## amorphous Zn80Ga20 oxide
r²SCAN+rVV10 results
remark: a learned potential made the glass
density: 5.373 g/cm³
Young's modulus: 88.3 GPa
mean coordination of the cations: 4.10
mean bond length: 1.953 Å
formation energy: -1.64 eV/atom

## 67Al$_{2}$O$_{3}$·33La$_{2}$O$_{3}$ glass
r²SCAN+rVV10 results
remark: a learned potential made the glass
density: 4.434 g/cm³
Young's modulus: 96.9 GPa
mean coordination of the cations: 5.21
mean bond length: 2.116 Å
formation energy: -3.40 eV/atom

## glassy Fe$_{34}$Co$_{26}$Zr$_{16}$B$_{24}$
r²SCAN results
remark: a learned potential made the glass
density: 7.351 g/cm³
mean coordination: 11.7
mean bond length: 2.528 Å
formation energy: -0.130 eV/atom

## amorphous As31Ag15Se54
r²SCAN+rVV10 results
remark: a learned potential made the glass
density: 5.229 g/cm³
Young's modulus: 23.3 GPa
mean coordination: 3.13
mean bond length: 2.548 Å
formation energy: -0.0328 eV/atom